At the r2SCAN level, H|Si1Ge1|H at −3% strain with 25×10¹² electrons per cm² shows a gate voltage of 3.38 V and a capacitance-equivalent thickness of 1.60 nm.
According to VASP (PBE, rigid bands), CH3|Si1Ge1|CH3 at −1.5% strain with 18×10¹² electrons per cm² has a gate voltage of 3.51 V and a capacitance-equivalent thickness of 1.63 nm.